DFT results

| crystal | space group | system | functional | remark | result |
|---|---|---|---|---|---|
| Y4AlS3 | I4/mmm, tetragonal | - | r2SCAN | - | bulk modulus 79 GPa |
| hcp Cd | P63/mmc, hexagonal | at 4.5 GPa | optB88-vdW | doubtful | mean Fermi velocity 11.94 10⁵ m/s |
| ordered Sc0.6Ga0.4N | I-4m2, tetragonal | - | PBEsol | - | volume 13.1 Å³ per atom |
| TaW4TiN6 | P-6m2, hexagonal | - | PBEsol | - | formation energy -0.77 eV per atom |
| Sc2NiCu2 | I4/mmm, tetragonal | - | vdW-DF-cx | - | density of states within about 0.2 eV of the Fermi level 0.507 states/eV per atom |
| NbPt | P2/m, monoclinic | - | BEEF-vdW | - | reflectance at 589 nm 60.72 %; refractive index at 589 nm 3.398; extinction coefficient at 589 nm 3.906; refractive index at 193 nm 1.470; extinction coefficient at 193 nm 2.448 |
| LaSi3 | Pm-3m, cubic | - | LDA | - | bulk modulus 88 GPa |
| CaYSeS | P4mm, tetragonal | - | LDA | doubtful: it includes the strain energy of another functional's geometry | formation energy -2.15 eV per atom |
| Ga7PAs4Sb2 | R3m, rhombohedral | - | r2SCAN | - | density 5.234 g/cm³; mean distance to the nearest neighbour 2.468 Å; lattice constant a 4.083 Å; lattice constant c 70.04 Å; mean distance from the Ga site to its 4 nearest neighbours 2.502 Å |
| CdB2O4 | I4/m, tetragonal | uniaxial strain ε = -3.6% along [001] | PBEsol | - | theoretical smallest direct gap 3.575 eV |
| LaIrAl | P-62m, hexagonal | - | optPBE-vdW | - | theoretical band gap 0.00 eV |
| MgAg2SnTe4 | Fmm2 | - | HSE06 | - | theoretical band gap 0.88 eV |
| MnIr3O8 | R-3m, rhombohedral | - | rev-vdW-DF2 | - | volume 11.7 Å³ per atom |
| Fe4Co4PtNi | Amm2, orthorhombic | at 5 GPa | PBEsol | doubtful | density of states within about 0.2 eV of the Fermi level 1.145 states/eV per atom; spin polarisation near the Fermi level -25.19 % |
| La3SnN2 | I4/mmm, tetragonal | - | AM05 | - | density of states within about 0.2 eV of the Fermi level 0.559 states/eV per atom |
| HfNbMo2N4 | P-3m1, trigonal | P-3m1 atomic arrangement with 33% mixed pairs | r2SCAN | - | density of states within about 0.4 eV of the Fermi level 0.498 states/eV per atom; energy relative to the P3m1 order 0.010 meV/atom |